First-principles data

compound, symmetry, system, method, remark, result
Ca1 Sn2 Te3(10-10), P-3m1, 15.4 Å thick film, HSE06, -, computed band gap 1.14 eV
Bi2 Mg1(100), C2/m, 10.2 Å thick film, PBEsol, -, surface energy 0.45 J/m2
Ru3Pt2, I4/mmm, "Ga substituting for Pt, 1 in 10", r2SCAN+rVV10, doubtful: it includes the strain energy of another functional's geometry, substitution energy -0.55 eV
Al1 Na1 O6 Pb2, R3, "Pd substituting for Na (Pd_{Na}), substitution level 1/4", MACE-MPA-0 (machine-learned potential), -, substitution energy 2.63 eV
CaAuGa, C2/m, "(100) surface, 7.7 Å film", HSE06, -, computed band gap 0.00 eV
La1 Rh1 Sn3(100), I4mm, 7.1 Å thick film, PBEsol, -, work function 4.11 eV
Cr1 Mn3 V4, P4/mmm, -, HSE06, "doubtful: the average over energy may be far from the value at the Fermi level itself, and can even change the other way", density of states within about 0.4 eV of the Fermi level 0.378 states/eV per atom
In2Al2PSb3, P1, "Ge substituting for Sb (site 2 of 3), 1 in 12", PET-OMat-S (machine-learned potential), -, substitution energy 0.57 eV
In1 Si1 Te3, P-31m, "P substituting for Te (P_{Te}), substitution level 1/18", r2SCAN+D3(BJ), -, lattice constant a 7.012 Å; lattice constant c 7.201 Å; mean distance from the doped site to its nearest neighbour 2.214 Å; change in volume per atom -2.207 %
Co1 Rh1 Ta4(101), P4/mcc, 3.9 Å thick film, r2SCAN, -, density of states within about 0.2 eV of the Fermi level 0.899 states/eV per atom
In2 Rh2 Zn1(100), P4/mbm, 13.0 Å thick film, vdW-DF2, doubtful: it includes the strain energy of another functional's geometry, surface energy 1.14 J/m2
SnGe6Se3S2Te2, Imm2, -, PBEsol, -, volume 23.2 Å³/atom
La7 Lu1 O28 Si8, P1, -, r2SCAN, -, mean electronic relative permittivity 3.363; long-wavelength refractive index (mean over directions) 1.834
Al1 Mg4 Pd1, I422, -, HSE06, doubtful: it includes the strain energy of another functional's geometry, energy of formation -0.36 eV/atom
Co1 Ga2 Ti1(001), Cmcm, 6.2 Å thick film, r2SCAN, -, density of states within about 0.2 eV of the Fermi level 0.662 states/eV per atom
KNa2LaCl6, R3, -, TASK, -, computed widest gap near the Fermi level 5.837 eV; computed gap between filled and empty levels 5.837 eV
Cu2HgSiSe2Te2, Fmm2, "In substituting for Hg, 1 in 4", HSE06, doubtful: it includes the strain energy of another functional's geometry, substitution energy 0.21 eV
Ta2 Zr1, Fd-3m, "neutral vacancy on the Zr sublattice (V_{Zr}), periodic cell with 24 atoms", HSE03, -, density of states within about 0.4 eV of the Fermi level 1.144 states/eV per atom
Au8 Sc1 Ta1, P4/m, -, MACE-MPA-0 (machine-learned potential), -, shear modulus (Hill average) 35.53 GPa; Young's modulus (Hill average) 98.72 GPa; highest zone-centre vibration of the computed cell 194.3 cm⁻¹; energy of mixing from TaAu4 and ScAu4 in the I4/m structure -3.406 meV/atom; Poisson's ratio (Hill average) 0.389; longitudinal speed of sound in a polycrystal 3.417 km/s
Al5 As5 Ga1 P1, R3, "neutral vacancy on the As sublattice (V_{As}) (site 1 of 3), 24-atom supercell, referenced to the pure elements", vdW-DF2, doubtful, defect formation energy 3.94 eV
Co2Al5, R-3m, "(11-20) surface, 4.1 Å film", PBEsol, -, density of states within about 0.2 eV of the Fermi level 0.840 states/eV per atom; spin polarisation near the Fermi level -35.00 %; largest spin moment on one atom 1.322 μB
Pt2 Si2 Zr1(100), P4/nmm, 7.8 Å thick film, r2SCAN+SOC, -, density of states within about 0.2 eV of the Fermi level 0.417 states/eV per atom
Au1 Cu2(001), I41/amd, 5.7 Å thick film, r2SCAN, -, density of states within about 0.2 eV of the Fermi level 0.328 states/eV per atom
CdZn5S4Te2, P3m1, "Se substituting for Te (site 1 of 2), 1 in 8", PET-OMat-S (machine-learned potential), -, substitution energy -0.67 eV